Crystal & Case & Functional & Remark & Result \\
\hline
decomposition of chemisorbed or physisorbed CH3C(CH)CH2 to surface-bound CH2C(CH)CH2 and H on Al/Rh-terminated RhAl(110) & - & r2SCAN+rVV10//rev-vdW-DF2 & not checked against measurements & reaction energy relative to isolated adsorbed species, without coadsorbate interactions 0.34 eV \\
the reaction CH3Cl* → CH3* + Cl* on Rh(111) & - & rev-vdW-DF2 & not checked against measurements & reaction energy relative to isolated adsorbed species, without coadsorbate interactions -1.25 eV \\
Zn(C2H5)F* dissociation into ZnF* and C2H5* on Ir(111) & - & r2SCAN+rVV10//rev-vdW-DF2 & this method puts whole depositions too far uphill & reaction energy relative to isolated adsorbed species, without coadsorbate interactions -0.77 eV \\
reaction Ti(N(CH3)2)2(NH)Cl* → Ti(N(CH3)2)2(NH)* + Cl* on N/Ti-terminated TiN(100) & - & optB88-vdW//rev-vdW-DF2 & this method puts whole depositions too far uphill & reaction energy relative to isolated adsorbed species, without coadsorbate interactions 0.90 eV \\
methylated amorphous SiO2 (a model of SiOCH), with 2.8 Si-CH3 and 1.4 OH per nm², carrying the product of O-H* + Ru(dmbd)(CO)3 → O-Ru(CO)3(dmbd·H)* & reaction Ru(CO)3(dmbd·H)* + H2 → RuH(CO)3* + dmbd·H2, 1.45 nm² surface unit cell & optB88-vdW//r2SCAN+rVV10 & not checked against measurements; one patch of a glass that a learned potential made; the slab may have a lower form & reaction energy from the separated reactants to the adsorbed products 0.08 eV; ΔE, separated reactants → separated products 1.04 eV; desorption energy of the gaseous by-product 0.96 eV \\
*NH2NH → *NH2N + *H over Mo(321) & - & RPBE//rev-vdW-DF2 & not checked against measurements & reaction energy relative to isolated adsorbed species, without coadsorbate interactions -0.60 eV \\
SiH2* dissociation to SiH* + H* on Si-terminated PtSi(011) (cell axes ordered b < a < c) & - & optB88-vdW//rev-vdW-DF2 & not checked against measurements & reaction energy relative to isolated adsorbed species, without coadsorbate interactions -0.35 eV \\
a-Al2O3 (7.2 OH/nm²) & reaction ZnEt2 → ZnEt* + Et* (ZnEt2 = diethylzinc), 1.11 nm² surface unit cell & ωB97M-V//r2SCAN+rVV10 & not checked against measurements; one patch of a glass that a learned potential made; other bonds change too; the product is barely a minimum; the slab has a lower form & reaction energy from the separated reactants to the adsorbed products 0.12 eV \\
CCHCHCO* + O* → CCCHCO* + OH* on W(110) & - & r2SCAN+rVV10//rev-vdW-DF2 & not checked against measurements & reaction energy relative to isolated adsorbed species, without coadsorbate interactions 1.36 eV \\
surface reaction AlI(ads) + H(ads) → Al(ads) + HI(ads) on Al/Co-terminated CoAl(110) & - & RPBE//rev-vdW-DF2 & this method puts whole depositions too far uphill & reaction energy relative to isolated adsorbed species, without coadsorbate interactions 2.39 eV \\
the reaction C2H2* → 2 CH* on Ru(0001) precovered with 3.9 O per nm² & 1.02 nm² cell & RPBE//rev-vdW-DF2 & not checked against measurements & reaction energy relative to isolated adsorbed species, without coadsorbate interactions 0.07 eV \\
the reaction SiI3N(CH3)2* → N(CH3)2* + SiI3* on Si-terminated TaSi2(10-12) & - & rev-vdW-DF2 & not checked against measurements & reaction energy relative to isolated adsorbed species, without coadsorbate interactions -1.34 eV \\
decomposition of the NiI adsorbate to Ni and I adatoms on nickel (111) & - & optB88-vdW//rev-vdW-DF2 & this method puts whole depositions too far uphill & reaction energy relative to isolated adsorbed species, without coadsorbate interactions 0.05 eV \\
reaction Mo(N(CH3)2)4* → Mo(N(CH3)2)3* + N(CH3)2* on Si-terminated tetragonal MoSi2(112) & - & optB88-vdW//rev-vdW-DF2 & this method puts whole depositions too far uphill & reaction energy relative to isolated adsorbed species, without coadsorbate interactions -3.67 eV \\
amorphous HfO2 with 6.7 F/nm² & etch step *HfF4 + HCl(g) → *HfF4-Cl + H (on 1 O) (HCl splitting its H-Cl bond), reactant-state bonds at one Hf centre: r(Hf–O) = 1.96/2.03/2.03 Å, r(Hf–F) = 2.16/2.18/2.25/2.43 Å, cell area = 1.19 nm² & ωB97M-V//r2SCAN+rVV10 & not checked against measurements; one patch of a glass that a learned potential made; one site of one small amorphous model; other bonds change too; the product isn't quite the equation's; the surface is metastable, as it has a lower form & energy of reaction, separated reactants to product -1.17 eV \\
4H-SiC(0001) with a single hydrogen atom chemisorbed on each first-layer Si atom & etch step (*C)3SiH + OH(g) → (*C)3Si• + H2O(g) (OH• taking H), 0.98 nm² supercell & HSE06-D3(BJ)//r2SCAN+rVV10 with a ωB97M-V cluster correction & not checked against measurements; on the hexagonally stacked one of this polytype's two terraces & E(separated products) − E(separated reactants) -1.14 eV; final-state energy relative to the separated reactants (products still adsorbed) -1.26 eV; desorption energy of the gas-phase product 0.12 eV \\
hydroxylated monoclinic ZrO2(-111), with 4.5 bridging OH per nm² & reaction O-H* + HfCl4 → O-HfCl3* + HCl at a full inhibitor layer of aniline (bound by aniline + OH* → C6H6N* + H2O; 2.3 per nm²), less one molecule per cell,, 1.33 nm² cell & ωB97M-V//r2SCAN+rVV10 & not checked against measurements; the separated products may be too high & ΔE, separated reactants → separated products -2.11 eV \\
dissociation of cyclic CH(SiI3)CHCHCHCH* into (Cp)* + SiI3* on Si-terminated Mo3Si(110) & - & r2SCAN+rVV10//rev-vdW-DF2 & not checked against measurements & reaction energy relative to isolated adsorbed species, without coadsorbate interactions -0.60 eV \\
clean (111) facet of Cu & reaction HfCl4 → HfCl3* + Cl* at a full inhibitor layer of benzotriazole (bound by benzotriazole → C6H4N3* + ½ H2; 4.7 per nm²), 1.48 nm² surface unit cell & optB88-vdW//r2SCAN+rVV10 & not checked against measurements & reaction energy from the separated reactants to the adsorbed products 2.19 eV \\
dissociation of Co(cyclo[CCHCHCHCH])* into Co* and cyclo[CCHCHCHCH]* on the Si-terminated CoSi2(111) surface & - & r2SCAN+rVV10//rev-vdW-DF2 & this method puts whole depositions too far uphill & reaction energy relative to isolated adsorbed species, without coadsorbate interactions 0.36 eV \\
surface reaction RhCl* → Rh* + Cl* on the Si-terminated MnP-type RhSi(011) surface (axes b < a < c) & - & r2SCAN+rVV10//rev-vdW-DF2 & this method puts whole depositions too far uphill & reaction energy relative to isolated adsorbed species, without coadsorbate interactions 0.08 eV \\
reaction AlH2(dmap)* → AlH2* + dmap* on Al/Ni-terminated NiAl(110) & dmap: 1-dimethylamino-2-propoxide & rev-vdW-DF2 & this method puts whole depositions too far uphill & reaction energy relative to isolated adsorbed species, without coadsorbate interactions 0.77 eV \\
CH3CH2C(ads) → CH3CHC(ads) + H(ads) on Al-terminated RuAl(100) & - & optB88-vdW//rev-vdW-DF2 & not checked against measurements & reaction energy relative to isolated adsorbed species, without coadsorbate interactions 0.06 eV \\
surface reaction CH3NH_ads → CH3_ads + NH_ads on Mo5Si3(110), Si termination & - & RPBE//rev-vdW-DF2 & not checked against measurements & reaction energy relative to isolated adsorbed species, without coadsorbate interactions -0.23 eV \\